Simulation summary

Q: What does BLYP give for KTiF2BrCl [I4/mmm] (remark: doubtful: it includes the strain energy of another functional's geometry)?
A: The energy of mixing from KTiF2Cl2 and KTiF2Br2 in the P4/mmm structure is 3.051 meV/atom.